First-principles data

compound	case	functional	remark	lower bound on the uptake rate on Ir(111) relative to that on SiO$_2$ at 250 °C, as log10	lower bound on the uptake rate on Ir(111) relative to that on SiO$_2$ at 350 °C, as log10	upper limit of log10 of the uptake rate on Ir(111) over that on SiO$_2$ at 250 °C	upper limit of log10 of the uptake rate on Ir(111) over that on SiO$_2$ at 350 °C
bare Ir(111) versus amorphous SiO2 with 4.1 OH per nm²	initial uptake of HfCl4 with no inhibitor, precursor at 10 Pa	transition-state theory on optB88-vdW//r2SCAN+rVV10 (no better than guessing on published processes)	r2SCAN+rVV10 missed its lab check on sticking probabilities; first steps on ideal surfaces, not a film's selectivity; one patch of a glass that a learned potential made; the limits are for a further step that takes 1 s or no time; the slab has a lower form; this approach missed its lab check on selectivity; uptake on Ir(111) may be too high	-4.6	-6.4	0.0	0.1